Computed values

| crystal | symmetry | case | theory | remark | result |
|---|---|---|---|---|---|
| hexagonal 2H-MoS2 (P63/mmc) with S sites 2.08% occupied by As (7.7×10²⁰ dopants/cm³) | - | layered crystal in bulk form, neutral dopant superlattice, r2SCAN+rVV10 cell parameters of the undoped host, SOC excluded | HSE06 on r²SCAN+rVV10 geometries | not checked against measurements | EF depth below EV (undoped host in the RBA, same hole density p) 0.408 eV; rigid-band DOS at EF of the host at the same p-type carrier concentration 3.2e+21 per eV per cm³ |
| amorphous Al2O3 surface with an OH density of 7.2 nm⁻² | - | reaction SiH3Me → SiH2Me* + H* (SiH3Me = methylsilane), 1.11 nm² periodic slab, gas held at 10 Pa | transition-state theory on HSE06-D3(BJ)//r²SCAN+rVV10 | r2SCAN+rVV10 missed its lab check on sticking probabilities; includes a surface proton's move; one patch of a glass that a learned potential made; the product can fall back, so it assumes a further step that takes 1 s; the slab has a lower form; with estimated vibrations | common logarithm of the net per-site reaction rate in s⁻¹ at 150 °C, competition from other reactions ignored -18.4; common logarithm of the net per-site reaction rate in s⁻¹ at 250 °C, competition from other reactions ignored -17.6; common logarithm of the net per-site reaction rate in s⁻¹ at 350 °C, competition from other reactions ignored -17.1; common logarithm of the net per-site reaction rate in s⁻¹ at 450 °C, competition from other reactions ignored -16.7 |
| polar o-phase (Pca21) HfO2 (001) film with 6 layers of metal ions and vacuum on both sides | - | polar axis c, 1×2 cell, with 2 × (OH⁻ added on the positive face and H⁺ added on the negative face), doped with 1 Al for Hf and 1 interstitial H per 52 Å² cell, dopants in the outermost cation layer at the polarization's positive face | r²SCAN+rVV10 | this method missed its lab check | segregation energy E_seg relative to the slab centre (negative = favourable) -1.597 eV per Al |
| transition state for gas-phase oxidative addition of Si2H6 to RhCl(PF3)2 to give Rh(SiH3)2Cl(PF3)2 | - | via the spin-singlet route | ωB97X-D3(BJ) | - | length of the breaking Si–Si bond 2.43 Å; MBO of the breaking Si–Si bond 0.70; Rh-Si distance (shorter forming bond) 2.42 Å; Rh-Si Mayer bond order (shorter forming bond) 0.50; Rh-Si distance (longer forming bond) 2.59 Å; Rh-Si Mayer bond order (longer forming bond) 0.44 |
| interstitial H near the interface of pseudomorphic Si0.5Ge0.5 on Si(001) | - | 4.2 Å into the Si0.5Ge0.5 from interface 1, bonded to 2 Si at charge +1, bonded to 1 Si at charge -1 | HISS | one site in one model; a metastable level in HSE06; the same calculation in HSE06 missed its lab check | +1/0 trap level above the Si0.5Ge0.5 valence band edge 0.68 eV; 0/-1 trap level above the Si0.5Ge0.5 valence band edge 0.30 eV |
| amorphous gallium-zinc oxide (1:5 Ga:Zn) | - | Zn atom (bonded to 4 O at 1.97 to 2.00 Å), pristine, quenched model 1 | LAK on r²SCAN geometries | such values missed their lab check; a learned potential made the glass | ⁶⁷Zn quadrupole coupling constant (C_Q) 11.3 MHz |
| bulk solid Y2O3 | Ia-3 | etch reaction 1/2 Y2O3(s) + 3 Hhfac(g) → Y(hfac)3(g) + 1.5 H2O(g) | rev-vdW-DF2//r²SCAN+rVV10 | only r2SCAN+rVV10 has a lab check's verdict | total reaction energy per atom removed -0.65 eV |
| hydroxylated monoclinic ZrO2(-111), with 4.5 bridging OH per nm² | - | C atom (in C7H12NOZr; bonded to H, 2 C and Zr; one of 5 alike) of the adsorbed product of the step O-Zr(C5H5)(NMe2)2* + H2O → O-Zr(C5H5)(NMe2)(OH)* + HNMe2 (earlier: ZrCp(NMe2)3 binds at O-H and loses NMe2 as HNMe2), coverage 0.75 per nm² | HSE06 ΔSCF on r²SCAN+rVV10 geometries | not checked against measurements; the product may have lower forms | core-level C 1s binding-energy shift (relative to C bonded to H, 2 C and Zr in gaseous ZrCp(NMe2)3) -0.38 eV |
| amorphous indium-zinc oxide (1:3 In:Zn) | - | Zn atom (bonded to 3 O; to 4 O without the defect; 1.88 Å from the defect) at an O vacancy (charge 0; the missing O was bonded to 1 In and 3 Zn; nearest metals Zn at 1.7 Å, Zn at 1.9 Å, In at 2.2 Å, Zn at 2.4 Å and Zn at 3.1 Å) | LAK on r²SCAN geometries | such values missed their lab check; a learned potential made the glass; it may ionize in a larger cell | ⁶⁷Zn quadrupole coupling constant (C_Q) 13.0 MHz |
| electron-impact fragmentation of HfCl2(NH3) gas into the cation HfCl(NH3)⁺ and the atomic anion Cl⁻ | - | - | ωB97M-V//ωB97X-D3(BJ) | not checked against measurements; spin-contaminated | thermochemical onset at 0 K 7.17 eV |
| the reaction AlBr* + H* → Al* + HBr* on Al-terminated Al3Ti(110) | - | - | optB88-vdW//rev-vdW-DF2 | this method puts whole depositions too far uphill | energy of reaction with all species adsorbed separately 1.65 eV |
| Si DB with three O nearest neighbours near the Si(001)/SiO2 interface (model #4) | - | d = 3.8 Å into a-SiO2 from interface 1, EF − EV(Si) = 0, H2-molecule chemical potential | HISS | one site in one model; not checked against measurements | defect formation energy from the H-passivated site, charge state +1 0.63 eV; defect formation energy from the H-passivated site, charge state 0 2.07 eV; defect formation energy from the H-passivated site, charge state -1 4.60 eV |
| perovskite SrTiO3 with 4 Ba for Sr in 8 formula units | - | one quasi-random cell, (001) film at +1% biaxial strain, space group Ama2 | r²SCAN+rVV10 | not checked against measurements; for one orientation of the dopants | VBM O fraction 0.99; Ti contribution to the conduction band minimum 0.93; O contribution to the conduction band minimum 0.05 |
| a-InGaZnO4 | - | O atom (bonded to 2 In, 1 Ga and 1 Zn; 2.93 Å from the defect) at an O vacancy (charge 0; the missing O was bonded to 3 In and 1 Ga; nearest metals In at 1.5 Å, In at 2.1 Å, Ga at 2.5 Å, In at 2.8 Å and Ga at 3.5 Å) | DFT-r2SCAN | such values missed their lab check; a learned potential made the glass | NQCC C_Q for ¹⁷O 4.51 MHz; asymmetry parameter of the nuclear quadrupole interaction 0.41 |
| hcp Ru(0001) / Si-terminated fluorite CoSi2(111) junction | - | from bottom to top, 16:9 cell coincidence, strain no more than 2.1%, close-packed rows aligned | DFT-r2SCAN | this method missed its lab check; an idealized interface | adhesion work of CoSi2 atop Ru 3.92 J/m² |
| (001) facet of SnF4 | - | reaction Sn(CH3)3* + F* + CH4(g) → Sn(CH3)4* + HF(g) at a top Sn atom (originally bonded to 6 F), surface area of 1.65 nm² per cell | ωB97M-V//r²SCAN+rVV10 | not checked against measurements; a state is an ion pair, not a neutral adsorbed molecule; a state may be metastable | energy of reaction for ligand uptake 1.26 eV |
| boron adatom on Si-terminated PtSi(011) (axes chosen so that b < a < c) | - | - | r²SCAN+rVV10//rev-vdW-DF2 | the same calculation in rev-vdW-DF2 missed its lab check | formation energy with BH3(g) and H2(g) as reference states 0.23 eV |
| amorphous indium-gallium oxide (1:1 In:Ga) | - | O atom (bonded to 2 In and 1 Ga; 3.50 Å from the defect) at an O vacancy (charge 0; the missing O was bonded to 3 In; nearest metals In at 1.7 Å, In at 1.9 Å, In at 2.6 Å, Ga at 3.4 Å and Ga at 3.5 Å) | HSE06 on r²SCAN geometries | such values missed their lab check; a learned potential made the glass | NQCC C_Q for ¹⁷O 4.67 MHz |
| silicon | - | defect pair of substitutional C and substitutional As, total magnetic moment 1 μB for q = 0 and 0 μB for q = -1 | HISS | the pair isn't bound at some charges; this method missed its lab check | (0/-1) acceptor level above the valence band 1.19 eV; (0/-1) acceptor level below the conduction band 0.23 eV |
| reaction [MoO3(C2H4NO2)(H2O)]⁻(aq) ⇌ [MoO3(C2H4NO2)(OH)]²⁻(aq) + H⁺(aq) | - | ligand, in any protonation state: glycinate | ωB97M-V/SMD//B3LYP-D4 with 12 explicit outer waters | this method missed its lab check; the method's mean absolute error on like measurements is 1.6 log units | pKa value at 25 °C 12.9; ΔG° of reaction at 25 °C 73.6 kJ/mol |
| clean Mo(100) surface after uptake of 10.1 F atoms/nm² | - | surface area of 0.79 nm² per cell | r²SCAN+rVV10 | r2SCAN+rVV10's magnetism here may be an artefact | avg. Bader partial charge, added F on 2 Mo -0.70 e; d_F-Mo (avg.), added F bound to 2 Mo 2.111 Å |
| amorphous 5:1:3 indium-gallium-zinc oxide | - | In atom (neighbours O at 2.12, 2.13, 2.16, 2.18, 2.23 and 2.39 Å; nearest metal In at 3.08 Å; 4.46 Å from the defect) at an O vacancy (charge +1; the missing O was bonded to 3 In and 1 Zn; nearest metals In at 1.9 Å, In at 2.1 Å, In at 2.7 Å, Zn at 2.7 Å and In at 3.6 Å) | LAK on r²SCAN geometries | a learned potential made the glass; it may ionize in a larger cell; this form is never the stable one in HSE06 | spin-up minus spin-down s-electron count in the atomic PAW sphere 0.001 electrons; on-site p spin magnetisation within the PAW radius 0.001 electrons; spin-up minus spin-down d occupation in the atom's PAW sphere 0.001 electrons |
| CsCl-type LiAg | Pm-3m | - | r²SCAN + Boltzmann transport with electron-phonon scattering | this method missed its lab check on Hall coefficients for a constant mean free path | 295 K ordinary Hall coeff. (low field, − for electrons, + for holes) -0.687 ×10⁻¹⁰ m³/C; Hall mobility limited by electron-phonon scattering at T = 295 K 9.1 cm²/(V s) |
| monoclinic HfO2(-111) bearing 2.3 terminal and 2.3 bridging OH groups per nm², after uptake of 6.1 HF per nm² | - | surface area of 1.31 nm² per cell | r²SCAN+rVV10 | a rebuilt layer, which a real surface needn't reach | vacuum-referenced valence-band maximum (VBM) of the slab -7.19 eV; LUMO energy of the slab with respect to the vacuum level -2.32 eV |
| intergranular N in hcp Ru (Σ7 (0001) twist boundary) | - | interstitially segregated, 0.75 solute atoms per square nanometre | LAK + Landauer transport | the same calculation in r2SCAN missed its lab check on pure metals' clean boundaries; the solute changed the boundary's structure; may not be converged | excess specific resistance relative to the clean boundary -0.032 fΩ m²; AR 0.601 fΩ m²; average reflection probability R 50.4 %; Landauer conductance per unit cross-sectional area 0.8394 ×10¹⁵ S/m² |
| amorphous In-Zn oxide (In:Zn = 1:1) | - | O atom (bonded to 2 In and 2 Zn; 2.69 Å from the defect) at an O vacancy (charge 0; the missing O was bonded to 4 In; nearest metals In at 1.7 Å, In at 2.2 Å, In at 2.3 Å, In at 2.6 Å and Zn at 3.1 Å) | DFT-r2SCAN | such values missed their lab check; a learned potential made the glass; includes a lasting rearrangement of the glass; the sign means little, as η is near 1 | NQCC C_Q for ¹⁷O -2.58 MHz; asymmetry parameter of the nuclear quadrupole interaction 1 |
| Al–ligand bond scission on Al-terminated Al3Ta(110) (Al(N(CH3)2)(CH3)2* → Al(CH3)2* + N(CH3)2*) | - | - | rev-vdW-DF2 | this method puts whole depositions too far uphill | energy of reaction with all species adsorbed separately 0.40 eV |
| reaction Ni(CO)(N2)(g) → Ni(N2)(g) + CO(g) | - | - | B2GP-PLYP-D3(BJ)//ωB97X-D3(BJ) | not checked against measurements | BDE at 0 K 2.63 eV |
| cleavage of the B–O bond by H3PO4 in water for the B(OH)2-OB(OH)2 cluster model of B2O3 | - | associative attack at 1 molar etchant, with 3 more water molecules included explicitly | LC-ωPBE-D3(BJ)/SMD//B3LYP-D4 | this method missed its lab check; the change with temperature is unreliable | log10 of the Eyring rate constant per bond (s⁻¹) at 80 °C and 1 M etchant 3.9; log10 of the Eyring rate constant per bond (s⁻¹) at 160 °C and 1 M etchant 3.6 |
| gaseous Ru(dmpd)2 | - | name: bis(2,4-dimethylpentadienyl)ruthenium | ωB97X-D3(BJ) | - | ZPVE 8.874 eV |
| beta-silicon nitride | - | Sb-for-N substitution, net charge -3, electron spin 1/2, host N site with 3 bonds to Si averaging 1.74 Å, symmetry close to C1 | r²SCAN on HSE06 geometries | this charge is never the stable one | net unpaired spin on all nitrogen atoms combined 0.33 electrons; net unpaired spin on all antimony atoms combined 0.25 electrons; net unpaired spin on all silicon atoms combined 0.42 electrons |
| NH3 adsorbed on bare Ag(111) | - | coverage 0.87 per nm², intact | r²SCAN+rVV10 | this method missed its lab check | ΔE_ads (negative means binding) -0.59 eV |